{"formula": "La2Pd4As3Te", "sg": "P-4m2", "case": "neutral As vacancy (5-fold site), 30-atom cell, from the pure elements", "xc": "PBEsol", "defect formation energy [eV]": 2.41}
{"formula": "CoNi₃Si₄", "sg": "R3", "case": "neutral Ni-on-Si antisite (next to 2 Co, 5 Ni and 6 Si), 32-atom cell, from the pure elements", "xc": "MACE-MPA-0 (machine-learned potential)", "defect formation energy [eV]": -0.16}
{"formula": "Al₃GaIn₄N₈", "sg": "Cm", "case": "neutral vacancy on the In sublattice (site 4 of 4), 32-atom cell, from the pure elements", "xc": "PBEsol", "defect formation energy [eV]": 5.95}
{"formula": "Ga₂MgZn₆", "sg": "Immm", "case": "neutral Ga interstitial, 27-atom cell, from the pure elements", "xc": "r2SCAN", "defect formation energy [eV]": 0.25}
{"formula": "Zn5S2SeTe2", "sg": "Cm", "case": "neutral Se interstitial, 30-atom cell, from the pure elements", "xc": "r2SCAN", "defect formation energy [eV]": 2.04}
{"formula": "PbSnO3", "sg": "C2/c", "case": "neutral Pb-on-Sn antisite (site 1 of 2), 40-atom cell, from the pure elements", "xc": "r2SCAN", "defect formation energy [eV]": 2.84}
{"formula": "Co₁₃V₃", "sg": "Amm2", "case": "neutral H interstitial, 32-atom cell, V-rich", "xc": "PET-OMat-S (machine-learned potential)", "defect formation energy [eV]": -0.08}
{"formula": "SrNiSn2Ge", "sg": "I4mm", "case": "neutral Ni-on-Ge antisite, 25-atom cell, from the pure elements", "xc": "r2SCAN", "defect formation energy [eV]": 0.98}
{"formula": "Ge₃Sn", "sg": "C2/m", "case": "neutral vacancy on the Ge sublattice (site 3 of 6), 32-atom cell, Sn-rich", "xc": "optB88-vdW", "remark": "doubtful: it includes the strain energy of another functional's geometry", "defect formation energy [eV]": 1.44}
{"formula": "Hf₃NiSb₂Zr₃", "sg": "P31m", "case": "neutral vacancy on the Zr sublattice, 27-atom cell, from the pure elements", "xc": "r2SCAN", "defect formation energy [eV]": 3.12}
{"formula": "Pt₄SSe₅Te₂", "sg": "Pm", "case": "neutral S-on-Pt antisite (next to 4 Se and 2 Te), 24-atom cell, from the pure elements", "xc": "optB88-vdW", "remark": "doubtful: it includes the strain energy of another functional's geometry", "defect formation energy [eV]": 1.06}
{"formula": "I₆NbV", "sg": "P3̄1m", "case": "neutral Ar interstitial, 24-atom cell, from the pure elements", "xc": "r2SCAN+D3(BJ)-ATM", "defect formation energy [eV]": 1.60}
{"formula": "Nb₃Ta₄W", "sg": "P4/mmm", "case": "neutral Nb-on-Ta antisite (14-fold site), 32-atom cell, from the pure elements", "xc": "PBEsol", "defect formation energy [eV]": 0.04}
{"formula": "HfN₃NbTa", "sg": "P3m1", "case": "neutral vacancy on the Nb sublattice (site 2 of 2), 48-atom cell, from the pure elements", "xc": "r2SCAN+SOC", "remark": "doubtful: it includes the strain energy of another functional's geometry", "defect formation energy [eV]": 3.32}
{"formula": "CaCu₂GaGe", "sg": "Imm2", "case": "neutral Cu-on-Ge antisite, 25-atom cell, from the pure elements", "xc": "PBEsol", "defect formation energy [eV]": 1.13}
{"formula": "AlInPSb", "sg": "P3m1", "case": "neutral vacancy on the In sublattice, 36-atom cell, from the pure elements", "xc": "LDA", "remark": "doubtful: it includes the strain energy of another functional's geometry", "defect formation energy [eV]": 0.99}